First-principles data

1. NiAs-type NbS (space group P63/mmc), (10-10) surface, 8.5 Å film: mBEEF (remark: doubtful: it includes the strain energy of another functional's geometry) surface energy σ 0.75 J m-2
2. ScNiAl2(001) surface (space group Cmcm), 16.6 Å thick film: DFT-HSE06 (remark: doubtful: it includes the strain energy of another functional's geometry) surface energy σ 2.10 J m-2
3. InAl5 (space group P4/mmm), (110) surface, 6.3 Å film: DFT-PBEsol surface energy σ 0.86 J m-2
4. CoPt3(100) surface (space group I4/mmm), 3.8 Å thick film: MACE-MPA-0 (machine-learned potential) surface energy σ 1.97 J m-2
5. Nb2WMo(110) surface (space group P4/mmm), 9.0 Å thick film: DFT-r2SCAN surface energy σ 2.81 J m-2
6. LaTi2Rh2(100) surface (space group I4/mmm), 8.5 Å thick film: WC (remark: doubtful: it includes the strain energy of another functional's geometry) surface energy σ 1.74 J m-2
7. Rh3In4(0001) surface (space group R-3m), 21.7 Å thick film: LDA (VWN) (remark: doubtful: it includes the strain energy of another functional's geometry) surface energy σ 1.21 J m-2
8. BiIn3Se6(010) surface (space group P2_1/m), 4.1 Å thick film: DFT-PBEsol surface energy σ 0.25 J m-2